First-principles data

GaHf₄P [P4/mcc] by DFT-r2SCAN -> volume-normalized absorption cross section of a small nanosphere in water (400–700 nm) 15 μm²/μm³, volume-normalized absorption cross section of a small nanosphere in water (700–1350 nm) 4.9 μm²/μm³
Li2Si3O7 [Pbcm] by DFT-r2SCAN -> mean net atomic charge of Li from Bader analysis 0.90 e, mean net atomic charge of Si from Bader analysis 3.35 e, mean net atomic charge of O from Bader analysis -1.69 e
Zn₂Ca₂BaSi₂ [R3̄m] by DFT-r2SCAN -> average volume per atom 24.3 Å³/atom
ScMgMo [P4/nmm] by DFT-r2SCAN -> perceptual lightness L* 81, a* (CIELAB colour) -1, colour coordinate b* 1, chroma (C*ab) 1
AuPtPdV [P4mm] by DFT-r2SCAN -> net spin moment 0.00 μ_B/atom
OsTl₂Cl₆ [C2/m] by r²SCAN+rVV10 shifted to the HSE06 gap -> long-wavelength refractive index 2.27, high-frequency dielectric constant 5.16, index of refraction at 589 nm 2.20, long-wavelength birefringence 0.179, birefringence Δn at 589 nm 0.557, photon energy hν at the 1 per micron onset of direct absorption 1.48 eV
Sc2Pt4GaAl [P4/mmm] by DFT-r2SCAN -> interband ε2 at 3 eV 6.7, interband ε2 at 5 eV 9.8
AlSm₂Ge₃ [Pnma] by DFT-r2SCAN -> E_f -0.75 eV/atom